DFT results

compound & case & theory & remark & result \\
\hline
the reaction SiI2OCH3* → CH3O* + SiI2* on Si-terminated NbSi2(10-12) & - & harmonic transition-state theory on RPBE//rev-vdW-DF2 & - & log10 of the forward rate constant in s⁻¹ at 200 °C 11.6; log10 of the forward rate constant in s⁻¹ at 300 °C 11.8; log10 of the forward rate constant in s⁻¹ at 400 °C 11.9 \\
fourth transition state in the aqueous cleavage of the Si-N bond of Si(NHSiH3)2(NH2)-NH2 (a cluster model of silicon nitride) by water (helped by H2PO4⁻) & 3 further explicit waters, etchant at 1 mol/L, associative path; at this point: H transfer & ωB97M-V/SMD//B3LYP-D4 & - & Wiberg bond index of the Si–N bond to the leaving group 0.43; IAO partial charge of the central Si 1.70 e; leaving-nitrogen IAO charge -0.75 e \\
Si(111), with one H on each top Si atom & etch step (*Si)GeHF2 + H2O(g) → *SiH + GeHF2(OH)(g) (H2O breaking the last Ge-Si back bond), 1.15 nm² cell & transition-state theory on rev-vdW-DF2//r2SCAN+rVV10 & r2SCAN+rVV10 missed its lab check on barriers & log10 of the rate of passing over the activation barrier in s⁻¹ per available site, gas reactant at 1 Torr, 25 °C -23.8; log10 of the rate of passing over the activation barrier in s⁻¹ per available site, gas reactant at 1 Torr, 250 °C -12.6; log10 of the rate of passing over the activation barrier in s⁻¹ per available site, gas reactant at 1 Torr, 600 °C -6.4; common logarithm of the elementary-step rate constant in s⁻¹ at 25 °C, referenced to the adsorbed state -16.5; common logarithm of the elementary-step rate constant in s⁻¹ at 250 °C, referenced to the adsorbed state -4.1 \\
potassium–chromium neutral-atom pair in isolation & most stable electronic state found, E = 0 for the dissociated atoms & scalar-relativistic ωB97M-V & not checked against measurements & interaction energy ΔE_int at 1.8 Å 3.619 eV; interaction energy ΔE_int at 2 Å 1.670 eV; interaction energy ΔE_int at 2.2 Å 0.586 eV; interaction energy ΔE_int at 2.4 Å -0.077 eV; interaction energy ΔE_int at 2.6 Å -0.490 eV; interaction energy ΔE_int at 2.8 Å -0.730 eV \\
hydroxylated wurtzite ZnO(0001), with 5.6 bridging OH per nm², after adsorbing 3.7 HCl per nm² & removal of one surface atom as ZnCl2(g), 1.08 nm² cell & RPBE//r2SCAN+rVV10 & not checked against measurements; a rebuilt layer, which a real surface needn't reach; an upper bound; the polar slab has an unscreened field & removal energy of the most easily removed site found, with surface species providing any ligands 2.24 eV \\
4H-silicon carbide & Co_Si, 4H polytype, charge 0, spin 1/2, on the hexagonal site of Si, about Cs symmetry, nucleus: C with 4 Si at 1.87 to 1.89 Å, 4.76 Å from the atom with the most spin & DD-PBE0 on HSE06 geometries & may be spin-contaminated & isotropic ¹³C hyperfine coupling constant 6.55 MHz; axial component b of the carbon-13 hyperfine tensor (A∥ = a + 2b) 1.01 MHz; site spin magnetisation (Voronoi-cell integration) 0.009 electrons \\
gas-phase dissociative ionization e⁻ + GaEt2Cl → GaEtCl⁺ + C2H5 + 2 e⁻ & - & r2SCAN-D4//ωB97X-D3(BJ) & not checked against measurements & thermochemical onset at 0 K 9.62 eV \\
beta-molybdenum disilicide & B_i & HSE06 hybrid DFT & - & nearest-neighbor B-Si distance (charge state +3) 1.98 angstrom; nearest-neighbor B-Si distance (charge state +2) 1.97 angstrom; nearest-neighbor B-Si distance (charge state +1) 1.91 angstrom; nearest-neighbor B-Si distance (charge state -1) 1.86 angstrom \\